DFT results

[ωB97M-V//PBE0-D3(BJ)] gaseous [VF4]2 (remark: a ground state's spin is unsure): ground-state spin multiplicity = 3
[DFT (r2SCAN)] SrNi2Ge in P63/mmc, r2SCAN structure: mean Fermi velocity = 6.29 ×10⁵ m/s
[LAK on r2SCAN geometries] amorphous indium gallium zinc oxide with an atomic ratio of In:Ga:Zn = 4:1:1, In atom (bonded to 5 O; 3.60 Å from the defect) at interstitial H (charge -1; as H on metal; nearest metals In at 1.8 Å, In at 2.5 Å, In at 2.9 Å, Zn at 3.3 Å and Zn at 3.5 Å) (remark: such values missed their lab check, which had only other elements; a learned potential made the glass; usually not the lowest form at this charge; includes a lasting rearrangement of the glass): quadrupole coupling C_Q of ¹¹⁵In = -280 MHz
[ωB97M-V//ωB97X-D3(BJ)] gas-phase dissociation ZrCl3(OEt)⁻ → ZrCl2(OEt) + Cl⁻ (remark: not checked against measurements): dissociation energy at 0 K = 2.43 eV
[rev-vdW-DF2] CH3C(C)(CH3)NH2 adsorbed on Ni(111): net Bader charge on the adsorbate = -0.27 e, work function change on adsorption (one adsorbate per 0.85 nm²) = -1.35 eV, highest harmonic wavenumber of the adsorbate = 3418 cm-1
[r2SCAN+rVV10] adsorbate-free Ru (0001) facet, N atom (bonded to 2 C and Si, and to Ru of the surface; one of 3 alike) of intact adsorbed SiH(NMe2)3, adsorbate coverage of 0.99 per nm² (remark: at best metastable, as a reacted form is lower): shortest bond length N-C = 1.48 Å, longest bond length N-C = 1.49 Å, bond length N-Si = 1.80 Å, bond length N-Ru (to the surface) = 2.23 Å, height above the adsorbate-free surface's top heavy atom = 2.3 Å
[r2SCAN+rVV10] SiMe3Cl adsorbed on bare anatase TiO2(101), adsorbed without dissociation, 0.86/nm² (remark: at best metastable, as a reacted form is lower in r2SCAN+rVV10): shortest bond from adsorbate Cl to surface Ti = 2.78 Å, largest change in Si-Cl bond length on adsorption = 0.044 Å
[r2SCAN ΔSCF on HSE06 geometries] nitrided SiO2 on 4H-SiC(11-20), mean line of the regular O atoms inside the amorphous SiO2 in a stack (remark: one small model of the interface): core-level O 1s binding energy (from the valence band maximum of 4H-SiC, calibrated to one measured line) = 531.55 eV